Computed values

According to HSE, Mg in an interstitial position in Dy$_{2}$O$_{3}$ (dysprosia) (Ia-3) (remark: this charge state isn't settled) has a nearest-neighbour Mg–O distance, charge state -2 of 2.11 Å.
According to HSE, Si-site Mg in HfSiO$_{4}$ (hafnium orthosilicate) (I4$_{1}$/amd) (remark: this charge state isn't settled) has a nearest-neighbour Mg–O distance, charge state +3 of 1.92 Å and an off-centre displacement of the Mg atom at charge +3 of 1.82 Å.
According to DD-RSH-CAM, La-site Mg in A-type lanthana (remark: this charge state isn't settled) has a nearest-neighbour Mg–O distance, charge state +3 of 1.97 Å and an off-centre displacement of the Mg atom at charge +3 of 0.67 Å.